DFT results

PBEsol gives orthorhombic SnSi3 (Fmm2) (remark: doubtful: it includes the strain energy of another functional's geometry) a ΔE_mix vs. I4/mmm Si and I4/mmm Sn of 87.61 meV atom⁻¹.